r2SCAN+rVV10 run on GaInSe2 (space group R3m, rhombohedral) finished: mass density = 5.30 g/cm^3, energy above the convex hull of competing phases = 28 meV atom⁻¹, E_coh = 3.41 eV per atom